| Formula | Case | Method | Remark | Result |
|---|---|---|---|---|
| AlSb | - | HSE06 (partly with r2SCAN force constants) + Boltzmann transport (3- and 4-phonon and isotope scattering) | only informally compared with measurements | κph at room temperature for a 20 nm phonon-boundary scattering length 6.60 W/mK; κph at room temperature for a 100 nm phonon-boundary scattering length 18.9 W/mK; κph at room temperature for a 1000 nm phonon-boundary scattering length 46.1 W/mK |
| gas-phase dissociation SnEt → Sn + C2H5 | - | PBE0-D3(BJ)//ωB97X-D3(BJ) | not checked against measurements; an atom's spin-orbit lowering may be too small | BDE(0 K) 2.00 eV |
| baddeleyite-type HfO2 | zirconium–vacancy complex (Zr_{Hf}–V_{O}), oxygen site having 4 hafnium neighbours, mean distance 2.20 Å, excess of spin-up over spin-down worth 1 μB at charge -1 and 0 μB at charge -2 | HISS | the spin is unsure; such barriers missed their lab check, and real ones can be far lower | electron capture barrier Eb (classical, CCD, initial charge state q = -1) 0.09 eV; Marcus barrier for electron capture in charge state -1 0.09 eV |
| C2H2 adsorbed on Si-terminated TiSi(210) (axes b < c < a) | - | detailed balance with unit sticking on r2SCAN+rVV10//rev-vdW-DF2 | the same calculation in rev-vdW-DF2 missed its lab check on binding energies | log10(k_des/s⁻¹) at 200 °C -11.3; log10(k_des/s⁻¹) at 300 °C -6.3; log10(k_des/s⁻¹) at 400 °C -2.9 |
| an isolated pair of neutral S and I atoms | lowest electronic state found, relative to the separate atoms | scalar-relativistic LDA | not checked against measurements | interatomic potential at 2 Å -2.394 eV; interatomic potential at 2.2 Å -3.422 eV |
| amorphous oxide with a metal composition of In:Ga:Zn = 1:3:6 | Zn atom (bonded to 4 O; 3.63 Å from the defect) at an O vacancy (charge 0; the missing O was bonded to 1 In, 2 Ga and 1 Zn; nearest metals Ga at 1.7 Å, Ga at 1.7 Å, Zn at 1.8 Å, In at 2.7 Å and Ga at 3.2 Å) | DFT (r2SCAN) | such values missed their lab check; a learned potential made the glass | ⁶⁷Zn NMR quadrupolar coupling parameter C_Q 33.5 MHz; EFG asymmetry parameter η 0.58 |
| gas-phase reaction Se(OMe)2 + H2O → Se(OH)(OMe) + MeOH | - | r2SCAN-D4//PBE0-D3(BJ) | not checked against measurements; the barrier from the reactants' complex may be much higher | one-step activation enthalpy at 298 K relative to the separated reactants 92.9 kJ mol⁻¹ |
| isolated H⁰–Zn⁰ atom pair | lowest electronic state found, classical scattering, repulsive part of the potential, vs. center-of-mass energy | scalar-relativistic r2SCAN | not checked against measurements | diffusion cross-section Q⁽¹⁾ at E = 100 eV 0.762 Å²; diffusion cross-section Q⁽¹⁾ at E = 300 eV 0.349 Å²; diffusion cross-section Q⁽¹⁾ at E = 1000 eV 0.127 Å²; diffusion cross-section Q⁽¹⁾ at E = 3000 eV 0.0391 Å² |
| amorphous In-Zn oxide (In:Zn = 1:3) | Zn atom (bonded to 4 O; 3.43 Å from the defect) at an O vacancy holding two H (charge 0; as two H on metals; the missing O was bonded to 3 In and 1 Zn; nearest metals In at 2.1 Å, Zn at 2.1 Å, In at 2.2 Å, In at 2.6 Å and Zn at 2.9 Å) | DFT (r2SCAN) | not checked against measurements; a learned potential made the glass; with the core hole its sign may differ | initial-state chemical shift of the Zn 1s binding energy from its mean in the defect-free film -0.42 eV; initial-state Zn 1s core-level binding energy shift relative to the same atom in the defect-free structure -0.19 eV |
| GaN | platinum-on-gallium substitution, most favourable atomic arrangement for each defect charge | DD-r2SCAN | not checked against measurements | transition level ε(+/0) measured from the VBM 1.17 eV; pressure derivative of the (+1/0) level position above the valence-band maximum 4 meV/GPa; pressure coefficient of the energy separation from the (+1/0) level up to the CBM 33 meV/GPa |
| bare Ru(0001) | RuO4 adsorbed on a full inhibitor layer of 2,2,6,6-tetramethyl-3,5-heptanedione (enol) (bound by Hthd → C11H19O2* + ½ H2; 1.9 per nm²), 1.57 nm² cell, gas at 10 Pa | transition-state theory on optB88-vdW//r2SCAN+rVV10 | not checked against measurements; the adsorbed precursor is ionized, so this holds only at about one per cell; with estimated vibrations | base-10 logarithm of the equilibrium fractional coverage of the intact adsorbate at 250 °C, without reactions -1.5 |
| amorphous oxide with a metal composition of In:Ga:Zn = 10:1:1 | Zn atom (bonded to 5 O at 2.01 to 2.18 Å), pristine, quenched model 2 | HSE06 on r2SCAN geometries | such values missed their lab check; a learned potential made the glass | ⁶⁷Zn NMR quadrupolar coupling parameter C_Q 25.8 MHz |
| Si(001)-2×1 surface with a single subsurface P atom beneath the reactive site, otherwise clean | reaction SiH2* → SiH* + H* (decomposition of an adsorbed fragment; the group's H moves to a surface Si atom that is bonded to its site) bridging neighbouring atoms of two dimers in one row (Si and Si), cell cross-section 2.36 nm² parallel to the surface | transition-state theory on r2SCAN+rVV10 | this method missed its lab check on barriers | common logarithm of the reaction rate constant over the barrier (s⁻¹) at T = 400 °C 6.2; common logarithm of the reaction rate constant over the barrier (s⁻¹) at T = 600 °C 7.8; common logarithm of the reaction rate constant over the barrier (s⁻¹) at T = 800 °C 8.8; common logarithm of the reaction rate constant over the barrier (s⁻¹) at T = 1000 °C 9.5 |
| polar orthorhombic (Pca21) ZrO2 with Be on 3.12% of the cation sites and compensating vacancies on 1.56% of the O sites | (111) film at 0% biaxial strain, one quasi-random Zr31BeO63 cell, single domain, axis 1 the long one and 3 along the polarization as counted from fluorite | DFT (LDA) | not checked against measurements | second-order elastic constant C11 368 GPa; second-order elastic constant C22 356 GPa; second-order elastic constant C33 318 GPa; second-order elastic constant C23 102 GPa; second-order elastic constant C13 138 GPa; second-order elastic constant C12 164 GPa |
| amorphous SiO2 film surface with an areal OH density of 4.1/nm² | reaction [C4H9O3P]H* + Ru(EtCp)(dmpd) → [C4H9O3P]Ru(EtCp)* + Hdmpd (Ru(EtCp)(dmpd) = (2,4-dimethylpentadienyl)(ethylcyclopentadienyl)ruthenium) at a full inhibitor layer of butylphosphonic acid (bound by BuPO3H2 + OH* → PC4H10O3* + H2O; 3.4 per nm²), cell footprint 1.45 nm² | r2SCAN+rVV10 | not checked against measurements; one patch of a glass that a learned potential made; the separated products may be too high; the slab has a lower form | overall energy change of reaction from isolated reactants to isolated products 1.14 eV |
| clean TiN (100) facet | reaction MoO2Cl2 → MoO2Cl* + Cl* at a full inhibitor layer of 1,2,4-triazole (bound by triazole → C2H2N3* + ½ H2; 5.6 per nm²), less one molecule per cell,, cell footprint 1.78 nm², gas pressure set to 10 Pa | transition-state theory on rev-vdW-DF2//r2SCAN+rVV10 | not checked against measurements; its electronic state is in doubt; with estimated vibrations | log k (base 10, k in s⁻¹) for the surface reaction from the adsorbed state at 400 °C 10.0 |
| wurtzite AlN doped with 16.7% Sc on the cation sites | (0001) film, in-plane biaxial strain 0%, a single quasi-random Al40Sc8N48 configuration, best (lowest) unconstrained path found for reversing P in 48 f.u. | r2SCAN+rVV10 | - | volume per cation site (TS) 22.13 Å3; c/a ratio at the transition state 1.589; calculated Eg (at the transition state) 3.97 eV |
| Si(100)-(2×1) slab with one NH2 at the same end of every dimer in a row and one H at the opposite end | Al atom (bonded to 3 Cl, and to N of the surface) of intact adsorbed AlCl3, adsorbed at a surface density of 0.85 × 10¹⁴ per cm² | r2SCAN+rVV10 | - | minimum Al–Cl bond length 2.11 Å; max. Al-Cl bond distance 2.13 Å; adsorbate–substrate bond distance d(Al–N) 1.95 Å; height above the topmost non-hydrogen atom of the adsorbate-free surface 1.6 Å |
| the gas-phase ion-pair formation e⁻ + WCp2H2 → WCpH2⁺ + Cp⁻ + e⁻ | - | PBE0-D3(BJ)//ωB97X-D3(BJ) | not checked against measurements | thermodynamic threshold (T = 0 K) 10.45 eV |
| HfCp2Me2 adsorbed on hydroxylated α-Al2O3(0001), with 15.3 bridging OH per nm² | intact molecule, surface coverage 0.73 nm^-2 | rev-vdW-DF2//r2SCAN+rVV10 | not checked against measurements | adsorption energy (negative if bound) -0.79 eV |
| the gas-phase ion-pair formation e⁻ + NHBr2 → NHBr⁺ + Br⁻ + e⁻ | - | r2SCAN-D4//ωB97X-D3(BJ) | not checked against measurements; a ground state's spin is unsure | thermodynamic threshold (T = 0 K) 8.30 eV |
| RhH(CO)4 + SiH2 → Rh(SiH3)(CO)4 (insertion, gas phase) | - | transition-state theory with Eckart tunneling on PBE0-D3(BJ)//ωB97X-D3(BJ) | the same calculation in ωB97M-V missed its lab check on rates; a lower saddle may exist; overstated, as the saddle lies below the reactants; may be far slower at low pressure | log₁₀[k∞(100 °C)/(cm³ molec⁻¹ s⁻¹)] -9.4; log₁₀[k∞(200 °C)/(cm³ molec⁻¹ s⁻¹)] -9.3; log₁₀[k∞(300 °C)/(cm³ molec⁻¹ s⁻¹)] -9.3; log₁₀[k∞(400 °C)/(cm³ molec⁻¹ s⁻¹)] -9.4 |
| gas-phase reaction Co(acac)2 → Co(acac)(CH3) + CH3C(O)CHCO | acac: acetylacetonate | ωB97M-V//PBE0-D3(BJ) | this method missed its lab check on main-group barriers; the saddle lies below the separated products; a bond opens before this saddle, over an unknown barrier | one-step enthalpy of activation, 298 K 250.3 kJ mol⁻¹ |
| anatase TiO2 | (112) film at +0.5% biaxial strain, space group C2/c, the ideal anatase cell's axes a ≤ b | PBEsol on r2SCAN+rVV10 geometries | not checked against measurements | average BEC of Ti along a 6.55 e; bb component of the Born effective charge tensor averaged over Ti sites 6.55 e; Born effective charge along c averaged over all Ti ions 5.74 e; average BEC of O along a -3.28 e; bb component of the Born effective charge tensor averaged over O sites -3.28 e; Born effective charge along c averaged over all O ions -2.87 e |